Crystal & Space group & Case & Functional & Remark & Result & measured \\
\hline
SiC & #216 & in shear on (001) along [110], other stresses relaxed & r²SCAN & - & τ$_{true}$ at shear strain γ = 21% 46.1 GPa; τ$_{true}$ at shear strain γ = 24.5% 49.7 GPa; τ$_{true}$ at shear strain γ = 28% 50.1 GPa; τ$_{true}$ at shear strain γ = 28.5% 50.0 GPa; τ$_{true}$ at shear strain γ = 28.9% 49.2 GPa & - \\
α-Al$_2$O$_3$ & - & Ga on the Al site paired with Mg on the Al site, charge +2, spin 3/2, about C1 symmetry, nucleus: O with 3 Al at 1.90 to 1.99 Å, 2.69 Å from the atom with the most spin, the lower in isotropic coupling's size of 2 such & HSE06 & - & PAW-sphere p spin population of the atom 0.656 electrons & - \\
unsupported (011) nanosheet comprising 8 cationic layers of orthorhombic Pbcn-Hf$_{0.5}$Zr$_{0.5}$O$_2$ & - & indexed on a 4.9 × 5.7 × 5.2 Å cell, Hf and Zr in alternate planes, with 3 H2O taken up on each face per 38 Å² cell & PBEsol on r2SCAN+rVV10 geometries & not checked against measurements; sensitive to the arrangement of H & magnitude of the vacuum potential step across the slab 0.23 eV & - \\
non-crystalline In–Ga–Zn oxide with [In]:[Ga]:[Zn] = 2:1:3 & - & O atom (bonded to 4 Zn at 1.92 to 2.05 Å), defect-free, quenched sample 6 & r²SCAN & such values missed their lab check; a learned potential made the glass & ¹⁷O NMR quadrupolar coupling parameter C_Q 2.56 MHz; η$_Q$ 0.79 & - \\
clean Ru(10$\bar{1}$0) & - & ordered monolayer of the carboxylic acid C5H10O2 (R-COOH → RCOO* + ½ H2, R = butyl), 3.49 molecules per nm², 2 per cell & optB88-vdW on rev-vdW-DF2 geometries & not checked against measurements & per-molecule reaction energy ΔE$_r$ (from the uncoated surface and gaseous reactant, ΔE$_r$ < 0 favorable) -2.25 eV & - \\
α-AlF$_3$ & - & interstitial Ag, with the pure elements as reservoirs & rev-vdW-DF2 with HSE06 band edges & a lower state may be missing; not checked against measurements & E$_{form}$ (E$_F$ at midgap) 2.76 eV; thermodynamically stable charge state at E$_F$ = E$_{VBM}$ + E$_g$/2 1 e & - \\
Ge(100)-(2×1), with one OH and one H on each dimer, and every OH on the same side of the row & - & recoil ejection of H from the surface, kick along the outward normal to the H atom, which has 1 H-Ge bond to the surface and lies 0.66 Å below the highest atom, 1.28 nm² cell at 0 K & r²SCAN & Bader's method divides the host's own bonds unreliably & average Bader charge on the bonded Ge neighbours prior to recoil 0.28 e & - \\
non-crystalline In–Ga–Zn oxide with [In]:[Ga]:[Zn] = 2:1:2 & - & O atom (bonded to 1 In, 1 Ga and 2 Zn; 3.73 Å from the defect) (the higher in coupling of 2 such) at an O vacancy (charge +2; the missing O was bonded to 2 In and 1 Zn; nearest metals In at 1.7 Å, In at 2.4 Å, Zn at 2.8 Å, Ga at 3.1 Å and Zn at 3.5 Å) & LAK on r2SCAN geometries & such values missed their lab check; a learned potential made the glass & ¹⁷O NMR quadrupolar coupling parameter C_Q 2.46 MHz & - \\
amorphous Ga-Zn mixed oxide with a molar Ga-to-Zn ratio of 2:1 & - & O atom (bonded to 2 Ga and 1 Zn; 3.06 Å from the defect) at interstitial H (charge -1; as a hydroxyl; nearest metals Ga at 2.4 Å, Zn at 2.5 Å, Zn at 2.7 Å, Ga at 3.2 Å and Ga at 3.2 Å) & r²SCAN & such values missed their lab check; a learned potential made the glass; metals trap two of the electrons & ¹⁷O NMR quadrupolar coupling parameter C_Q 4.51 MHz; η$_Q$ 0.62 & - \\
the reaction Al(CH3)2Cl* → Al(CH3)2* + Cl* on Al/Sc-terminated Al3Sc(111) precovered with 2.5 acac per nm² & - & 2.03 nm² cell, acac: acetylacetonate & rev-vdW-DF2 & this method missed its lab check on clean surfaces' barriers; the barrier may be too high, as the path starts above the reactants' lowest state & E$_a$ from the adsorbed reactant 0.75 eV; transition-state energy referenced to the vapor-phase reactant -0.59 eV & - \\
Al(CH$_3$)$_3$* → Al(CH$_3$)$_2$* + CH$_3$* on Al$_3$Ti(110) with Al termination and a N(CH$_3$)$_2$ precoverage of 3.6 per nm² & - & 1.4 nm² cell & harmonic transition-state theory on optB88-vdW//rev-vdW-DF2 & the same calculation in rev-vdW-DF2 missed its lab check on clean surfaces' barriers; the layer rearranges into a higher form than its reference, and a lower one may exist; the barrier may be far too high, as the top wasn't joined to the reactant; no saddle, as the path falls straight to the products; further bonds break past the saddle & log10 of the unblocked reaction probability per gas-surface encounter at 300 °C (no blocking by the layer) -10.0 & - \\
the reaction NHN* → N2* + H* on Pt(111) & - & - & harmonic transition-state theory on r2SCAN+rVV10//rev-vdW-DF2 & the same calculation in rev-vdW-DF2 missed its lab check on barriers; the saddle is mainly another motion than the bond's breaking & log10(k$_1$/s⁻¹), forward step, T = 200 °C 4.9; log10(k$_1$/s⁻¹), forward step, T = 300 °C 6.5; log10(k$_1$/s⁻¹), forward step, T = 400 °C 7.6; log10 of the reverse reaction rate per site in s⁻¹ at unit coverages and 300 °C -5.5 & - \\
wurtzite GaN & P63mc & Fe on Ga's site next to interstitial Be, charge +2, spin 5/2, about Cs symmetry, nucleus: Fe with 4 N at 1.95 to 2.10 Å, part of the defect and with the most spin & HSE06 & transition-metal guests' couplings missed their lab check; the orbital term is left out, and may be large & principal value of A(⁵⁷Fe) closest to zero -14.6 MHz; ⁵⁷Fe hyperfine principal value of intermediate magnitude -14.7 MHz; principal ⁵⁷Fe hyperfine coupling constant of largest magnitude -15.1 MHz; ⁵⁷Fe Fermi contact hyperfine term due to core spin polarization -27.5 MHz & - \\
isolated Mn atom adsorbed at the B-type ledge of Rh(111) (triangular microfacet geometry) & - & - & transition-state theory on RPBE with PBEsol's prefactor & the same calculation in r2SCAN+rVV10 missed its lab check on barriers & hop-over (roll-over) step-descent rate per path at 25 °C 1100 s⁻¹; hop-over (roll-over) step-descent rate per path at 100 °C 83000 s⁻¹; hop-over (roll-over) step-descent rate per path at 250 °C 1.1e+07 s⁻¹; hop-over (roll-over) step-descent rate per path at 400 °C 1.7e+08 s⁻¹ & - \\
amorphous In-Ga mixed oxide with a molar In-to-Ga ratio of 2:1 & - & In atom (with a share of the trapped electrons; neighbours O at 2.15, 2.16, 2.21, 2.29 and 2.50 Å; nearest metal In at 3.01 Å; 2.0 Å from the defect) at an O vacancy (charge 0; the missing O was bonded to 3 In and 1 Ga; nearest metals In at 2.0 Å, In at 2.1 Å, In at 2.1 Å, Ga at 2.3 Å and Ga at 4.0 Å) & HSE06 on r2SCAN geometries & such values missed their lab check, which had only other elements; a learned potential made the glass; it may ionize in a larger cell & ¹¹⁵In quadrupole coupling C_Q (eQV_zz/h) -174 MHz; η$_Q$ 0.44 & - \\
wurtzite ZnO & P63mc & Fe on Zn's site, net spin 5 μB at charge +1 and 4 μB at charge 0 & HISS & this method missed its lab check & E(+/0) - E$_{VBM}$ 2.65 eV; E$_{CBM}$ - E(+/0) 0.81 eV & ZnO (P63mc): defect level below the conduction band = 0.2 eV (for Fe, donor, Fe on Zn site, E2 level, apparent energy lowered by electric field, DLTS) \\
atomic Cl adsorbed on Si-terminated MnP-type RhSi(011) (axes b < a < c) precovered with 12.6 Si per nm² & - & 1.58 nm² cell & r2SCAN+rVV10//rev-vdW-DF2 & the same calculation in rev-vdW-DF2 missed its lab check on clean surfaces; the surface itself rearranges; the search may have missed a lower arrangement of the layer & adsorption energy E$_{ads}$ (negative = bound) -3.56 eV; change in adsorption energy relative to the clean surface (positive = weaker binding) 0.17 eV & - \\
deprotonation of [Zr(C$_2$H$_3$O$_2$)$_2$(OH)$_2$(H$_2$O)] to [Zr(C$_2$H$_3$O$_2$)$_2$(OH)$_3$]⁻ and H⁺ in aqueous solution & - & ligand, in any protonation state: acetate & ωB97M-V/C-PCM//B3LYP-D4 with no outer waters and a literature proton hydration energy & the same calculation in ωB97M-V/SMD missed its lab check & −log₁₀ K$_a$ (T = 25 °C) 4.2 & - \\
gaseous Si(OMe)3(OiPr) & - & name: isopropoxytrimethoxysilane & binary-encounter-Bethe (BEB) theory on G0W0 levels//ωB97X-D3(BJ) & not checked against measurements & σ$_{ion}$ (total, electron impact, 12 eV) 0.383 Å²; σ$_{ion}$ (total, electron impact, 15 eV) 2.50 Å²; σ$_{ion}$ (total, electron impact, 20 eV) 8.13 Å²; σ$_{ion}$ (total, electron impact, 30 eV) 17.0 Å²; σ$_{ion}$ (total, electron impact, 50 eV) 24.9 Å²; σ$_{ion}$ (total, electron impact, 70 eV) 27.0 Å² & - \\
an extra Co atom in densified amorphous SiO2 & - & charge +1, Fermi level at mid-gap, mean over cells' lowest sites & DD-PBE0 on r2SCAN geometries & not checked against measurements; the glass is a bond-switching model & solution energy relative to a free Co atom -1.94 eV & - \\
non-crystalline In–Ga–Zn oxide with [In]:[Ga]:[Zn] = 3:1:1 & - & O atom (neighbours In at 2.01 Å (which has 4 O), In at 2.14 Å (5 O), In at 2.24 Å (6 O); 2.52 Å from the defect) at an O vacancy (charge 0; the missing O was bonded to 2 In and 1 Ga; nearest metals In at 1.6 Å, Ga at 1.7 Å, In at 2.2 Å, In at 3.1 Å and Zn at 3.5 Å), 1 eV broadening, energy scale calibrated to ZnO's measured peak & r2SCAN with half a core hole & not checked against measurements; a learned potential made the glass & X-ray absorption cross-section σ at O K-edge peak 1 of 4 1.24 Mb; O K-edge XANES peak height (absolute cross section, 2nd of 4 peaks) 0.77 Mb; maximum cross-section of the 3rd of 4 peaks in the O K-edge absorption spectrum 0.58 Mb; O K-edge absorption cross section at the 4th of 4 peaks 0.55 Mb & - \\
Ag replacing Si at the coincidence-lattice interface between Si-terminated CoSi$_2$(111) and β-Si$_3$N$_4$(0001) & - & substituting on the most compressed Si site, one solute atom per 0.49 nm², matched at 4:1 surface cells, rotated by 0°, Si3N4 strained by -1.2% and -1.2% & r²SCAN & not checked against measurements; an idealized interface, with no sites tried inside the Si3N4; depends on the coverage, as the cell is narrow & ΔE$_{seg}$ from a substitutional site in bulk CoSi$_2$ (negative = attractive) 0.33 eV & - \\
aqueous [TaOF$_2$(OH)$_2$(H$_2$O)]⁻ ion & - & distorted octahedral, singlet & B3LYP-D4/C-PCM with no outer waters & - & bond length d(Ta-F) 1.996 Å; r(Ta-oxo) 1.772 Å; bond length R(Ta–OH) 1.990 Å; Ta–O$_w$ bond distance 2.440 Å & - \\
hydroxylated β-Ga2O3(010), with 5.8 terminal OH and 5.8 bridging OH per nm² & - & C atom (in C8H26HfN4; bonded to 3 H and N; one of 8 alike) of reacted Hf(NMe2)4 (turned into C8H26HfN4 (with H2 from the slab, on O)), coverage 0.73 per nm² & r2SCAN on r2SCAN+rVV10 geometries & other products may be lower & ground-state QTAIM charge of C 0.43 e; QTAIM charge of C in the presence of the core hole, including the hole's charge -0.74 e; change in adsorbate Bader electron population from the ground state to the core-hole state (overestimates electron transfer) 0.10; full span of initial-state C 1s XPS shifts within the set of like atoms (highest − lowest) 0.64 eV & - \\